F substituting for O in In$_{3}$GaO$_{6}$ (R$\bar{3}$) (crystallographic site 18f, atomic coordinates (0.02, 0.2, 0.4)) was studied in r2SCAN with HSE06 band edges, where its transition level above valence band (+1/0) equals 2.97 eV and its transition level below conduction band (+1/0) equals 0.02 eV.